Simulation summary

[r2SCAN meta-GGA] molybdenum (Mo) (space group Im-3m, #229), (100) cleavage with Cd replacing Mo atoms at the fracture plane, 2.52 Cd per nm² or 1 per 4 primitive cells of the plane, neutral cell, cut between atomic planes 1.58 Å apart, with Cd in the crystal before cleaving (remark: r2SCAN probably overstates the clean faces' magnetism): Bader charge on Cd = -0.26 e, closest Cd-Mo contact = 2.8 Å, expansion perpendicular to the sheet = 0.05 Å